Computed values

ScRh3Ge2 [P6_3/mmc, #194] by r²SCAN → r2SCAN resistivity of a square wire of width 8 nm at 300 K, including any spin-orbit correction 16.9 μΩ-cm, Drude relaxation time at 300 K (r2SCAN, with any spin-orbit correction) 16.2 fs, electrical resistivity due to phonon scattering at 77 K in the Ziman approximation, using r2SCAN with any correction for spin-orbit interaction 1.86 μΩ-cm, r2SCAN plasma frequency 5.10 eV, phonon-limited TCR at 300 K (r2SCAN, including any SOC correction) 0.361 % per K, resistivity along the most resistive direction divided by that along the least resistive (r²SCAN, any spin-orbit correction included) 5.06
CaAgInSe3 [Cm, #8] by r²SCAN+rVV10 → theoretical minimum vertical gap between the valence and conduction bands 0.77 eV
Ti6SnSb [Pm-3, #200] by GGA-PBEsol → modulus of rigidity (G) 35 GPa, modulus of elasticity in tension 96 GPa
Ta3VO8 [Cm, #8] by r²SCAN, for the best-conducting or the mean polarisation (remark: above a zero of ε1 at 1.80 eV that is too damped to count) → energy of the first plasmon for the polarisation of highest conductivity or averaged over polarisations 2.11 eV
SrMgIn2 [Cmcm, #63] by r²SCAN+rVV10 → cell volume per atom 27.5 Å³ per atom
(110) LiSrIn4 surface [Immm, #71] by r²SCAN (remark: perhaps lowered by a distortion) → E_surf 0.60 J m⁻²
scheelite-type europium(II) molybdate by r²SCAN+U → theoretical band gap 0.00 eV
In3Te2Se2 [R-3m, #166] by r²SCAN+rVV10 → modulus of rigidity (G) 16 GPa, modulus of elasticity in tension 43 GPa
Rb2LaCl5 [Pnma, #62] by r²SCAN → modulus of rigidity (G) 10 GPa, modulus of elasticity in tension 26 GPa
lakargiite (calcium zirconium oxide) by r²SCAN → theoretical density 4.62 g/cm³, E_compound − E_competing phases -20 meV/atom, cohesive energy 6.85 eV atom⁻¹ [experimental value: density = 4.621 g/cm³ (perovskite type, X-ray cell volume)]
Dy6In2C [Fm-3m] by Meep, on r²SCAN → ER of the wire-grid polarizer (WGP) at 365 nm 21.2 dB, TM transmittance of the wire-grid polarizer at 365 nm 65 %
ZnGa2SnP4 [I-42m, #121] by Boltzmann equation in r²SCAN → off-diagonal share of the lattice thermal conductivity at 300 K from r2SCAN Boltzmann transport 0.30 %, ratio of maximum to minimum directional lattice thermal conductivity at 300 K from the Boltzmann transport equation with the r2SCAN functional 1.06, lattice thermal conductivity along the least conductive direction at 300 K (BTE, r2SCAN) 48.95 W/(m K), mean ratio of phonon line width to phonon frequency at 300 K (DFT-BTE, r2SCAN) 0.42 %, lattice thermal conductivity (κxx + κyy + κzz)/3 at 300 K (r2SCAN, BTE) 50.75 W/(m K), isotropically averaged lattice contribution to the thermal conductivity for a crystallite size of 20 nm at 300 K (DFT, r2SCAN) 4.76 W/(m K)
Cs2U3O8(TeO3)2 [P-1, #2] by HSE → theoretical band gap 3.95 eV
Cd4Se3S [Pmn2_1, #31] by HSE → theoretical minimum vertical gap between the valence and conduction bands 1.72 eV
SrZn2N2 [P-3m1, #164] by HSE → BTE-calculated a-axis lattice thermal conductivity κL at T = 300 K at the HSE06 level 9.24 W/(m K), lattice thermal conductivity along the b axis at 300 K from the Boltzmann transport equation with HSE06 9.24 W/(m K), HSE06 κph(300 K) along the crystallographic c axis from the Peierls–Boltzmann equation 9.20 W/(m K), thermal-conductivity-weighted median phonon mean free path at 300 K from HSE06 BTE calculations 34.0 nm, κL,avg (300 K, isotopically pure, BTE, HSE06) 9.45 W/(m K), four-phonon scattering fraction for heat-carrying phonons at 300 K (BTE, HSE06) 6.4 %
LaCo5Ge3 [Cmcm, #63], compare: mixture by DFT-LDA → LDA equilibrium volume 13.91 Å³ per atom, LDA formation energy -0.411 eV atom⁻¹, maximum local magnetic moment (LDA) 0.45 μB
sodium zinc orthosilicate [Pc, #7], temperature: 600, bands: hse06, carriers: electrons, doping: 19 by derived from AMSET without the carriers' screening of phonons (r²SCAN's bands fitted to HSE06's, with spin-orbit coupling), and from the phonons' Boltzmann equation (r²SCAN) → n-type zT_max at 600 K with κ_lat extrapolated from 300 K 0.0334
orthorhombic indium monosulfide by HSE → theoretical band gap 1.81 eV [experimental value: band gap = 2.07 eV (β, orthorhombic, indirect)]
(100) LaAsP4 surface [P2_1/m, #11] by r²SCAN → E_surf 0.58 J m⁻²
KZnSb [P6_3/mmc, #194] by r²SCAN+rVV10 → modulus of rigidity (G) 22 GPa, modulus of elasticity in tension 54 GPa
(10-1) Sc5Al3 surface [C2/m, #12] by r²SCAN → work function φ 3.55 eV
MgIrO4 [Cmmm] by r²SCAN → compression modulus 165 GPa
(111) LiMg3Ga3 surface [Cmcm, #63] by r²SCAN → work function φ 3.45 eV
(10-2) Rb2Sb4S7 surface [P2_1/c, #14] by r²SCAN+rVV10 → valence band maximum below the vacuum level 4.47 eV
PrNiSb [P6_3/mmc, #194] by r²SCAN (remark: 4f moments left out) → magnetization M 0.00 Bohr magnetons per atom
SrPt3O6 [Cmmm], (001) surface by r²SCAN (remark: may be polar) → E_surf 1.16 J m⁻²
Ce6WO12 [R-3, #148], temperature: 300 by r²SCAN → fractional four-phonon contribution to the inverse lifetime of heat-carrying phonons at 300 K from Boltzmann transport theory at the r2SCAN level 5.0 %, phonon MFP at 50% of cumulative κL at 300 K from the Boltzmann transport equation with r2SCAN 33.5 nm
kesterite Cu2BeSnSe4 by Boltzmann equation in r²SCAN+rVV10 → off-diagonal share of the lattice thermal conductivity at 300 K from r2SCAN Boltzmann transport 1.43 %, ratio of maximum to minimum directional lattice thermal conductivity at 300 K from the Boltzmann transport equation with the r2SCAN functional 1.01, lattice thermal conductivity along the least conductive direction at 300 K (BTE, r2SCAN) 6.49 W/(m K), mean ratio of phonon line width to phonon frequency at 300 K (DFT-BTE, r2SCAN) 1.53 %, lattice thermal conductivity (κxx + κyy + κzz)/3 at 300 K (r2SCAN, BTE) 6.53 W/(m K), direction-averaged lattice thermal conductivity κL for 20 nm grains at 300 K from dispersion-corrected r2SCAN 1.55 W/(m K)
Zr3AuS [Cmcm, #63] by r²SCAN+rVV10 → phonon MFP at 50% of cumulative κL at 300 K from the Boltzmann transport equation with r2SCAN 15.9 nm, fractional four-phonon contribution to the inverse lifetime of heat-carrying phonons at 300 K from Boltzmann transport theory at the r2SCAN level 6.8 %
Ba3MoO6 [Fm-3m, #225] by DD-r²SCANH with spin-orbit coupling → offset of the lowest direct gap above the band gap computed with DD-r²SCANH 0.05 eV
Ca3NiSn3 [C2/m, #12] by r²SCAN+rVV10 → theoretical density 4.92 g/cm³, E_compound − E_competing phases -1 meV/atom, cohesive energy 3.80 eV atom⁻¹, Fermi-level density of states 0.36 per eV per atom
(11-20) MnCo3Si4 surface [R3, #146] by r²SCAN → E_surf 2.06 J m⁻²